formula & space group & system & theory & result \\
\hline
(11-20) GaZnTa$_4$C$_2$ surface & P-6m2, no. 187 & 6.2 Å film & HISS+SOC & density of states within about 0.2 eV of the Fermi energy 0.443 states/eV per atom \\
Al$_3$Sc$_2$La & P4/mmm, no. 123 & - & DFT-PBEsol & wavenumber of the lowest-lying optical phonon at the Brillouin zone centre (negative if imaginary) 97.92 1/cm \\